BEEF-vdW predicts that GaAlNSb [Pmc2_1] has an electronic DOS in a window of about ±0.4 eV centered on the Fermi energy of 0.198 states/eV per atom.
revPBE0 predicts that Zn3Al2S5Se [R3] (+3% (0001) biaxial strain, out-of-plane dimension fixed) has a calculated direct gap Eg,dir of 3.886 eV and an optical transition energy (median) of 8.147 eV.
r2SCAN predicts that ordered ScAs0.5Sb0.5 [R-3m] (ε_biax = +0.75% in the (10-10) plane) has a mean atomic volume of 23.2 A^3/atom.
G0W0+BSE predicts that orthorhombic-I ZrO2 has an index of refraction n at a wavelength of 589 nm accounting for electron-hole attraction of 2.328. Measurements on ZrO2 (cubic, Fm-3m) find a refractive index of 2.15 (gemstone cubic zirconia).
EAM (force field) predicts that NiCu6Al [P4/mmm] has a Voigt–Reuss–Hill shear modulus of 29.01 GPa, a Hill Young's modulus EH of 78.90 GPa, a c11 of 112.6 GPa, a c12 of 86.28 GPa, a c13 of 84.12 GPa and a c33 of 111.7 GPa.
LAK predicts that SrCaFeSnO6 [F-43m] has a net magnetic moment μ of 0.40 Bohr magnetons per atom.
r2SCAN predicts that ordered Fe3Ga0.5In0.5 [P4/mmm] (lattice parameters set to Fe6GaAl values) has an electronic DOS in a window of about ±0.2 eV centered on the Fermi energy of 0.389 states/eV per atom, a spin polarisation near the Fermi level of -40.28 %, a Voigt–Reuss–Hill shear modulus of 71.44 GPa, a Hill Young's modulus EH of 193.0 GPa, a c11 of 247.8 GPa and a c12 of 219.2 GPa.
HSE06+BSE predicts that Al4CO4 [Cmc2_1] (uniaxial ε_[100] = +1%, ε⊥ = 0) has an optical transition energy (median) of 8.446 eV.
LDA gives NbVRu3Si2 [R3m] (ε_biax = +3% in the (0001) plane) an electronic DOS in a window of about ±0.2 eV centered on the Fermi energy of 0.128 states/eV per atom.
LDA predicts that YMnNi4 [F-43m] has a net magnetic moment μ of 0.89 Bohr magnetons per atom.
PBEsol predicts that V3Se4 [P-1] (+0.75% uniaxial strain along [001]) has an electronic DOS in a window of about ±0.4 eV centered on the Fermi energy of 0.642 states/eV per atom, a maximum atom-resolved spin moment of 1.562 μB, an E_strained − E_unstrained of 0.497 meV/atom and a stress along the uniaxial loading direction (positive for tension) of 1.113 GPa.
HSE06 predicts that LiZrIrSn [F-43m] has a formation energy of -0.95 eV/atom.
r2SCAN predicts that Ag4Sn3Se8 [R-3m] (ε_biax = -0.8% in the (11-20) plane) has a lattice parameter along the a axis of 7.923 Å, a lattice constant c of 20.35 Å, a ρ of 6.340 g/cm³, an average distance from each atom to its closest neighbor of 2.666 Å, a minimum distance from Sn to its nearest neighbors of 2.721 Å and a longest Sn–X distance (X = first-shell neighbor) of 2.765 Å.
B3PW91 gives MgV2O5 [Cmcm] a net magnetic moment μ of 0.25 Bohr magnetons per atom.
LDA predicts that Tl2WBr6 [Fm-3m] (ε_biax = -1% in the (111) plane) has an electronic DOS in a window of about ±0.2 eV centered on the Fermi energy of 1.048 states/eV per atom.
PBEsol gives LaBiO2Te [P21/m] an onset energy of strong light absorption (abs. coeff. 10/μm) of 2.391 eV, a reflectivity at 589 nm of 34.38 %, a RI at 589 nm of 3.831, a 589 nm extinction coefficient of 0.115, a RI at 193 nm of 1.723 and a 193 nm extinction coefficient of 1.813.
TM gives BaReF6 [R-3m] (remark: doubtful) an electron effective mass m* of 3.94 m0.
PBEsol+SOC predicts that CrO [P42/mmc] has a net magnetic moment μ of 0.00 Bohr magnetons per atom.
PET-OMat-S (machine-learned potential) gives FePtBi6 [C2/m] a bulk modulus of 50 GPa.
WC gives Au3AgIn5 [I-4m2] an electronic DOS in a window of about ±0.2 eV centered on the Fermi energy of 0.342 states/eV per atom.
PET-OMAD-S (machine-learned potential) gives SrHfO3 [Cmcm] a mean atomic volume of 20.6 A^3/atom.
r2SCAN gives CoPd2Zn [P4mm] (+1.5% (001) biaxial strain, out-of-plane dimension fixed) an electronic DOS in a window of about ±0.2 eV centered on the Fermi energy of 0.561 states/eV per atom, an avg. Fermi velocity vF of 4.084 10⁵ m/s, a spin polarisation near the Fermi level of -33.11 %, a maximum atom-resolved spin moment of 1.983 μB, an orbital magnetic moment μL of the most magnetic species of 0.100 μB and an E_strained − E_unstrained of 6.876 meV/atom.
HSE06 predicts that Mo2Co5Ru [Amm2] has an electronic DOS in a window of about ±0.2 eV centered on the Fermi energy of 0.435 states/eV per atom.
PBEsol+SOC predicts that Ni7Sn [P-6m2] has an electronic DOS in a window of about ±0.2 eV centered on the Fermi energy of 1.589 states/eV per atom, a maximum atom-resolved spin moment of 0.556 μB and a largest single-atom μ_orb (magnitude) of 0.067 μB.